First-principles data

a single V adatom on Ru(0001) by r²SCAN+rVV10 => closest Ru separation at the energetically most favourable adsorption site 2.27 Å, height above the topmost atom of the clean surface at the most stable adsorption site 1.65 Å, q_Bader at the most stable adsorption site 0.85 e, abs(μ_spin) on the adatom (Hirshfeld, lowest site) 0.00 μB